Calculated properties

tetragonal CaIr2Ti2 (space group I4/mmm) was studied in HSE06, where its volume equals 19.3 Å³ per atom.
Within SevenNet-l3i5 (machine-learned potential), tetragonal C2CuLi (space group P4/mmm) is found to have a lowest optical phonon at the zone centre (negative if imaginary) of 107.3 cm⁻¹.